Simulation summary

When scheelite-type PbWO<sub>4</sub> is calculated with r2SCANh, of the electrons alone, at long wavelengths, the linear birefringence is 0.056 and the index of refraction is 2.095. As measured, it has a size of the birefringence of 0.08 (stolzite, at 589 nm) and a refractive index of 2.2 (at emission maximum, 420-425 nm). When Sc4MgRu5 (P4/mmm) is calculated with Meep, on r2SCAN, the extinction ratio of the wire-grid polarizer at 365 nm is 33.4 dB and the transmittance of the wire-grid polarizer at 365 nm is 64 %.